First-principles data

SOGGA run on nickel(II) stannate (space group R-3), (0001) facet, 9.2 Å thick film finished: largest spin moment on one atom = 1.541 μB
GAM run on CoCu2Ni3 (space group P4mm), (110) facet, 5.2 Å thick film finished: largest spin moment on one atom = 2.019 μB